An O atom (bonded to 2 In and 2 Zn; 3.17 Å from the defect) at an O vacancy (charge +2; the missing O was bonded to 2 In, 1 Ga and 1 Zn; nearest metals Ga at 2.1 Å, In at 2.2 Å, In at 2.7 Å, Zn at 2.9 Å and Ga at 3.1 Å) in low-density amorphous InGaZnO4 (4.75 g/cm³) was studied in r2SCAN (remark: such values missed their lab check; a learned potential made the glass; includes a lasting rearrangement of the glass), where its ¹⁷O C_Q equals -2.10 MHz and its asymmetry ηQ of the quadrupole coupling tensor equals 0.49.